According to r²SCAN+rVV10, monoclinic (P21/c) HfO2 with Ti on 37.5% of the cation sites (stress-free, one quasi-random Hf20Ti12O64 cell) (remark: not checked against measurements) has a Hill bulk modulus of 179 GPa and a Hill shear modulus of 92 GPa. At the r²SCAN ΔSCF level, a Ga atom (with a share of the trapped electrons; neighbours O at 1.87, 1.92 and 1.92 Å; nearest metal Zn at 2.56 Å; 1.68 Å from the defect) at an O vacancy (charge 0; the missing O was bonded to 1 In, 1 Ga and 2 Zn; nearest metals Ga at 1.7 Å, Zn at 1.7 Å, Zn at 1.9 Å, In at 2.8 Å and Ga at 3.5 Å) in amorphous multicomponent oxide with In, Ga and Zn cations in a mole ratio of 1:3:6 (remark: not checked against measurements; a learned potential made the glass) shows a core-level Ga 2p binding-energy shift (relative to its element's mean in the defect-free film) of -0.35 eV. At the r²SCAN + SOC level, Mg₃Pd (P6₃/mmc, no. 194) (crystal structure from r2SCAN) shows a product ρλ of resistivity and mean free path (constant mean free path, along a) of 10.3 ×10⁻¹⁶ Ω m², a product ρλ of resistivity and mean free path (constant mean free path, along c) of 9.45 ×10⁻¹⁶ Ω m² and a product ρλ of resistivity and mean free path (constant mean free path, from the conductivity's mean over directions) of 9.99 ×10⁻¹⁶ Ω m². At the DFT-r2SCAN level, CsCl-type ruthenium monosilicide (Pm3̄m, no. 221) (crystal structure from r2SCAN) shows a mean Fermi velocity of 11.9 ×10⁵ m/s. According to DFT-HSE06, interstitial Mn in rutile TiO2 (P42/mnm) (remark: a lower state may be missing; less sure for a partly filled d or f shell; a charge may not be stable; the host's gap is unsure; this method missed its lab check) has a transition level above valence band (+3/+2) of 3.03 eV, a transition level below conduction band (+3/+2) of 0.38 eV, a transition level above valence band (+2/+1) of 3.24 eV and a transition level below conduction band (+2/+1) of 0.16 eV. According to B2GP-PLYP-D3(BJ)//ωB97X-D3(BJ), gaseous Se(vinyl)Cl (name: chloro(vinyl)selenium) (remark: not checked against measurements) has a vertical ionization energy of 8.61 eV, an adiabatic ionization energy of 8.54 eV, a vertical electron affinity of 0.26 eV, an adiabatic electron affinity of 1.66 eV and an anion vertical detachment energy of 3.05 eV. At the DFT-r2SCAN level, a Ga atom (bonded to 5 O; 3.48 Å from the defect) at an O vacancy holding two H (charge 0; as two H on metals; the missing O was bonded to 1 In and 2 Ga; nearest metals Ga at 1.9 Å, Ga at 2.0 Å, In at 2.2 Å, In at 3.2 Å and Ga at 3.2 Å) in amorphous In-Ga oxide (In:Ga = 1:1) (remark: not checked against measurements; a learned potential made the glass; with the core hole its sign may differ) shows an initial-state Ga 1s binding-energy shift (relative to its element's mean in the defect-free film) of 0.17 eV and an initial-state Ga 1s binding-energy shift (relative to the same atom without the defect) of 0.06 eV. According to ωB97M-V//ωB97X-D3(BJ), gaseous MoO(OEt)⁻ (anion of: ethoxooxomolybdenum) has a ground-state spin multiplicity of 3. At the r²SCAN+rVV10 level, Gd,F-codoped t-Hf₀.₅Zr₀.₅O₂ (P42/nmc) with 3.12% Gd on the cation sublattice and 1.56% F on the anion sublattice (stress-free, Zr₁₆Hf₁₅GdO₆₃F SQS supercell, one configuration) (remark: not checked against measurements) shows a shortest edge of the pseudocubic cell of 5.077 Å, a middle edge of the pseudocubic cell of 5.080 Å and a longest edge of the pseudocubic cell of 5.200 Å. At the DFT-r2SCAN level, a Ga atom (bonded to 5 O; 3.77 Å from the defect) at an O vacancy holding two H (charge 0; as two H on metals; the missing O was bonded to 3 Zn; nearest metals Zn at 1.6 Å, Zn at 2.1 Å, Zn at 2.3 Å, Zn at 3.1 Å and In at 3.7 Å) in melt-quenched amorphous InGaZnO₄ (quench rate 270 K/ps) (remark: not checked against measurements; a learned potential made the glass; with the core hole its sign may differ) shows an initial-state Ga 1s binding-energy shift (relative to its element's mean in the defect-free film) of 0.14 eV and an initial-state Ga 1s binding-energy shift (relative to the same atom without the defect) of -0.04 eV. At the ωB97M-V//PBE0-D3(BJ) level, the gas-phase reaction V(OH)4 → V(OH)3 + OH (remark: not checked against measurements) shows a bond dissociation enthalpy at 298 K of 368.8 kJ/mol, a Gibbs energy of reaction at 298 K and 1 bar of 315 kJ/mol, a Gibbs energy of reaction at 500 K and 1 bar of 280 kJ/mol and a Gibbs energy of reaction at 700 K and 1 bar of 244 kJ/mol. At the optB88-vdW//r²SCAN+rVV10 level, the reaction Si-H* + BuSH → Si-SBu* + H2 (BuSH = butanethiol) on β-Si3N4(0001) with 6.0 Si-H and 6.0 NH per nm² (1.50 nm² cell) (remark: not checked against measurements) shows a reaction energy (from the separated reactants to the adsorbed products) of -0.86 eV, a reaction energy (from the separated reactants to the separated products) of -0.77 eV and a desorption energy of the gaseous product of 0.09 eV. At the r²SCAN + one-dimensional multiphonon theory with HSE06 coupling level, a carbon interstitial (Cᵢ) in monoclinic hafnium oxide (P2₁/c, no. 14) (total magnetization (μB): 0 for q = +2, 1 for q = +1) (remark: from an extrapolated curve; other routes probably dominate; depends on where the coupling is taken; such values missed their lab check badly, and real capture can be far faster) shows a direct multiphonon capture cross-section at 300 K (electron capture at charge +2) of 3.7e-15 cm². At the DFT-PBEsol level, a 5-atom Pd cluster on bare TiN(111), ending in Ti (lowest form found, unreacted with the surface) (remark: the same calculation in r2SCAN+rVV10 missed its lab check; includes a change of the slab's own moment; a larger cell may hold a lower, longer shape; the slab's magnetism may be an artefact) shows an energy per atom relative to the bulk metal of -0.80 eV, a binding energy per atom against free atoms (positive if bound) of 5.25 eV and an energy to split into adsorbed clusters of 3 and 2 atoms of 0.47 eV. At the B2GP-PLYP-D3(BJ)//ωB97X-D3(BJ) level, the gas-phase dissociative electron attachment e⁻ + SnMe(NMe2)2 → Sn(NMe2)2 + CH3⁻ (remark: not checked against measurements) shows a thermochemical threshold energy at 0 K of 0.87 eV. At the DFT-r2SCAN level, Si on Ga's site next to interstitial H in zinc-blende GaAs (F-43m) (charge 0, C3v symmetry, atom: the defect's H, with 1 Si as neighbours) shows an on-site force constant (stiffest axis, with all other atoms held) of 13.1 eV/Å², an on-site force constant (middle axis, with all other atoms held) of 2.92 eV/Å², an on-site force constant (softest axis, with all other atoms held) of 2.92 eV/Å² and a harmonic zero-point energy with H less that with D of 66 meV.